First-principles data

## PrMoO4 (C2/c)
HSE06 results
remark: 4f levels left out
computed minimum direct band gap: 1.37 eV

## Fr4TlBr5 (I4)
HSE06 results
computed minimum direct band gap: 4.77 eV
computed Eg^SOC: 4.41 eV
computed lowest direct bandgap including spin-orbit interaction: 4.41 eV

## InAlSe2 (P-1)
r2SCAN+rVV10 results
computed minimum direct band gap: 1.33 eV

## anti-Ruddlesden-Popper Ba4Sb2O (I4/mmm)
GW (G₀W₀@r2SCAN) results
computed minimum direct band gap: 1.51 eV
Z_VBM: 0.76
Z factor at the conduction band edge: 0.78
computed Eg^SOC: 1.33 eV
computed lowest direct bandgap including spin-orbit interaction: 1.33 eV

## ScNaFr2Br6 (Fm-3m)
HSE06 results
computed minimum direct band gap: 4.56 eV
computed Eg^SOC: 4.44 eV
computed lowest direct bandgap including spin-orbit interaction: 4.46 eV

## SnZrKF7 (Pmna)
HSE06 results
computed minimum direct band gap: 5.43 eV
computed Eg^SOC: 5.22 eV
computed lowest direct bandgap including spin-orbit interaction: 5.42 eV

## BaPdTe (P-6m2)
HSE06 results
computed minimum direct band gap: 0.79 eV
computed Eg^SOC: 0.51 eV
computed lowest direct bandgap including spin-orbit interaction: 0.70 eV

## Na2FeH2F8 (C2/m)
HSE06 results
computed minimum direct band gap: 2.77 eV

## SrSbO3 (P21/c)
r²SCAN results
computed minimum direct band gap: 2.24 eV
computed Eg^SOC: 1.44 eV

## Cs2Ba(O2)2 (I-42d)
HSE06 results
computed minimum direct band gap: 4.22 eV
computed Eg^SOC: 4.11 eV

## ZrRb2Te3 (P21/c)
HSE06 results
computed minimum direct band gap: 0.80 eV
computed Eg^SOC: 0.68 eV
computed lowest direct bandgap including spin-orbit interaction: 0.68 eV

## V2CaO5 (Pmmn)
HSE06 results
computed minimum direct band gap: 3.34 eV

## InBiNa2Te4 (P2/m)
HSE06 results
computed minimum direct band gap: 0.97 eV
computed Eg^SOC: 0.49 eV
computed lowest direct bandgap including spin-orbit interaction: 0.78 eV

## TaSe2 (Fmm2)
HSE06 results
computed minimum direct band gap: 0.59 eV

## GeH3Cl (Cmc21)
HSE06 results
computed minimum direct band gap: 6.11 eV
computed Eg^SOC: 5.97 eV

## Ni2CsSe3 (P-3m1)
r2SCAN+rVV10 results
computed minimum direct band gap: 0.67 eV